Computed values

[MACE-MPA-0 (machine-learned potential)] ZnHgCdSe3 in P3m1: elastic constant C44 = 12.49 GPa, Poisson's ratio (Hill) = 0.348, longitudinal acoustic velocity (polycrystalline average) = 3.229 km/s, isotropic aggregate VS = 1.558 km/s, θD from the mean sound velocity = 171.3 K